Calculated properties

quartz (silica) [No. 154], -2% uniaxial strain along [0001]
functional: Vashishta (force field)
energy relative to the unstrained cell: 1.082 meV/atom
uniaxial stress, positive in tension: -1.383 GPa

tetragonal MgSnO2 [No. 99], at 2 GPa
functional: PBE+D3(BJ)
volume: 16 Å³ per atom

Cs2Sc2Co2O7 [C2/m]
functional: PBE+U
largest spin moment on one atom: 2.960 μB

NaCl-type copper(I) bromide
functional: MACE-MPA-0 (machine-learned potential)
shear modulus (Hill average): 11.05 GPa
Young's modulus (Hill average): 30.69 GPa
elastic constant C11: 55.34 GPa
elastic constant C12: 41.16 GPa
elastic constant C44: 14.88 GPa
Poisson's ratio (Hill average): 0.389

monoclinic HfSn3O8 [No. 12], +1.6% biaxial strain in the (001) plane
functional: PBEsol
volume: 12 Å³ per atom

orthorhombic K2OsCl4Br2 [No. 44], at 1.5 GPa
functional: PBE
volume: 27 Å³ per atom

Hf4CoCu [C2/m], -0.75% uniaxial strain along [010]
functional: PBE
volume: 18 Å³ per atom

Cu2OSe [P-6m2], at 6 GPa
functional: PET-OMat-S (machine-learned potential)
volume: 15 Å³ per atom